Computed values

Task: estimate the r²SCAN result for a neutral F vacancy in Rb2SiH5F (I4mm) (36-atom cell).
Answer: net μ_spin per cell 1 Bohr magnetons and max. atomic spin moment m_s 0.105 Bohr magnetons

Task: estimate the r²SCAN result for a (001)-oriented surface of HfVO₄ (Pmmm) (10.0 Å slab).
Answer: ⟨d_NN⟩ 1.901 Å, geometric slab thickness excluding atomic radii 9.460 Å and minimum interatomic distance 1.759 Å

Task: estimate the HSE06 result for a (010)-oriented surface of In₃AlN₂As₂ (Cm) (9.1 Å slab) (remark: doubtful: it includes the strain energy of another functional's geometry).
Answer: γ_surf 0.25 J/m²

Task: estimate the r²SCAN result for Fe3Pt4In (Pmmm).
Answer: volume 14.8 A^3/atom

Q: What does HSE12s give for a (100)-oriented surface of TaCo₃ (I4/mmm) (9.0 Å slab)?
A: The net magnetization is 1.23 μ_B/atom.

Task: estimate the r²SCAN+SOC result for the point defect Hᵢ⁰ in Ca₆LaTe₈ (I4/mmm) (relative to the pure elements, supercell of 30 atoms) (remark: doubtful: it includes the strain energy of another functional's geometry).
Answer: energy of formation 0.19 eV

Q: What does LDA give for a (010)-oriented surface of Cs₂BeO₂ (C2/m) (11.7 Å slab)?
A: The ionization energy is 3.23 eV.

Task: estimate the GGA-PBEsol result for a (110)-oriented surface of RuZn₄ (I4/m) (4.4 Å slab).
Answer: WF 3.52 eV